Simulation summary

Formula  Space group  System  Functional  Remark  Result  observed
tetragonal Co2HfSi2  I4/mmm  neutral Hf vacancy, -1.5% biaxial epitaxial strain on (001) (ordered-phase indexing), 25-atom simulation cell  PBEsol  -  density of states within about 0.4 eV of the Fermi level 0.536 states/eV per atom  -
rhombohedral BiSbSe3  R3m  substitutional Cd impurity at the Bi site, 14.3% Cd-doped, under -0.5% (0001) epitaxial strain  PBE+D3(BJ)  -  lattice constant a 4.065 Å; lattice constant c 28.23 Å; mean distance from the doped site to its 6 nearest neighbours 2.876 Å; change in volume per atom -0.574 %  -
gahnite (ZnAl2O4)  -  -  PBE  doubtful: it includes the strain energy of another functional's geometry  formation energy -2.6 eV/atom  formation enthalpy = -2071 kJ/mol (298 K)
rhombohedral Sb2S3  R-3m  two-dimensional structure, 2-layer  LDA  -  ionization potential 5.9 eV  -